Within ωB97M-V/SMD//B3LYP-D4, NH₃-mediated Sn–O bond scission in aqueous Sn(CH₃)(OH)₂-OSn(OH)₂CH₃ (a molecular model of a tin-oxo photoresist) (with 3 extra explicit water molecules and 1 M etchant, route where the new group first attaches to the metal) (remark: this method missed its lab check; the metal has fewer neighbors than in many solids, so may react far more easily than its film; the metal may hold too few waters; ωB97M-V's barriers on metals are below measured ones; forms with a further bridge, which can be much lower, were left out) is found to have a gas-phase electronic energy component of the Gibbs free energy of activation at 25 °C of 34.9 kJ mol⁻¹, a continuum solvation component of the Gibbs free energy barrier at 25 °C of -15.0 kJ mol⁻¹, a ΔZPVE term in ΔG‡ (25 °C) of -1.0 kJ mol⁻¹, a thermal enthalpy contribution to the Gibbs free energy of activation at 25 °C of -3.2 kJ mol⁻¹ and a −TΔS contribution to ΔG‡ at 25 °C of 8.1 kJ mol⁻¹.